Calculated properties

Ta2V2Si4SbP3 in #107 by DFT-PBEsol -> density of states within about 0.4 eV of the Fermi level 0.275 states/eV per atom, shear modulus (Hill average) 107.1 GPa, Young's modulus (Hill average) 265.7 GPa, highest zone-centre vibration of the computed cell 524.7 cm⁻¹, energy of mixing from TaVSi2Sb2 and TaVSi2P2 in the P4mm structure 80.48 meV/atom, Poisson's ratio (Hill average) 0.240